First-principles data

Q: What does r²SCAN+U shifted to the HSE06 gap give for AgMnAs₂O₇ [C2]?
A: The computed onset above band gap is 0.38 eV, the onset of direct absorption at 10 per μm is 1.90 eV, the direct absorption at 589 nm is 35 per μm and the efficiency of an ideal solar cell 0.5 μm thick by direct absorption is 17.5 %.

Q: What does r²SCAN give for La₂PdPtSn₄ [Amm2]?
A: The resistivity times mean free path along worst axis is 33.7 ×10⁻¹⁶ Ω m².

Task: estimate the r²SCAN result for RbPbNbO₄ [P2₁/m].
Answer: nearest neighbours (Nb–O) 1.80 Å, nearest neighbours (Pb–O) 2.23 Å and nearest neighbours (Rb–O) 2.80 Å

Q: What does r²SCAN+rVV10 give for GdAt₂Cl [C2/m]?
A: The computed band gap is 2.08 eV.

Q: What does r²SCAN+rVV10 give for C₅H₈N₂O₃ [P2₁]?
A: The nearest neighbours (H–O) is 0.98 Å, the nearest neighbours (H–N) is 1.02 Å, the nearest neighbours (C–H) is 1.09 Å and the nearest neighbours (C–O) is 1.24 Å.

Q: What does r²SCAN+rVV10 give for C₂H₇GdO₈S [P1̄]?
A: The other spins edge below the valence band top is 0.03 eV and the other spins edge above the conduction band bottom is 0.68 eV.

Q: What does r²SCAN give for ZrCoNiZn [F4̄3m]?
A: The nearest neighbours (Co–Zn) is 2.62 Å, the nearest neighbours (Zr–Co) is 2.62 Å and the nearest neighbours (Zr–Ni) is 2.62 Å.

Q: What does r²SCAN+U give for GaCrSnO₆ [P4₂nm]?
A: The shear modulus is 101 GPa, the Young's modulus is 261 GPa, the Poisson ratio is 0.29, the density is 5.96 g/cm³, the hydrostatic bulk modulus is 204 GPa and the universal anisotropy index is 1.3.

Q: What does r²SCAN+rVV10 give for KAtBr₄ [I4/mcm]?
A: The electron density of states mass is 2.0 m_e, the effective density of conduction states at 300 K is 7.3e+19 per cm³, the distance to the next conduction band is 0.00 eV, the hole mass is 11 m_e, the hole density of states mass is 17 m_e and the effective density of valence states at 300 K is 1.7e+21 per cm³.

Q: What does HSE give for LaMn₄O(BO₃)₃ [Cm]?
A: The computed band gap is 3.85 eV.

Task: estimate the r²SCAN result for TiMnFe4 [F-43m].
Answer: site moments (Ti) -1.21 μB, site moments (Mn) 3.64 μB and site moments (Fe) 2.46 μB

Q: What does r²SCAN give for MnCo₅Zn₂ [I4/mmm]?
A: The quadrupole coupling size (Zn) is 1.79 MHz and the highest NQR line (Zn) is 0.537 MHz.

Q: What does r²SCAN give for Sr₁₂Ag₆Al [Im3̄]?
A: The states at the Fermi level per eV per atom of its element (Sr 4d) is 0.74, the states at the Fermi level per eV per atom of its element (Ag 4d) is 0.020 and the states at the Fermi level per eV per atom of its element (Al 3p) is 1.24.

Task: estimate the r²SCAN+rVV10 result for BaWS4 [P21/c].
Answer: electron mass (at 19° from the normal to the bc plane) 1.1 m_e, electron mass (along b) 2.4 m_e and electron mass (at 19° from c) 4.2 m_e

Task: estimate the r²SCAN result for TiNbMnFe [P4mm].
Answer: absorption of a small sphere in water (400 to 700 nm) 7.6 μm²/μm³ and absorption of a small sphere in water (700 to 1350 nm) 3.2 μm²/μm³

Task: estimate the r²SCAN+rVV10 result for ordered Rb₀.₅K₂.₅As [P3m1].
Answer: gap slope with pressure 85.9 meV/GPa, computed gap slope with log volume -1.30 eV, computed least direct gap slope with log volume -1.91 eV and hydrostatic bulk modulus 15.2 GPa